DFT results

Q: What does r²SCAN give for rock-salt LiBr (Fm-3m) (remark: doubtful)?
A: The m$_h$* (harmonic average over directions) is 0.917 m0.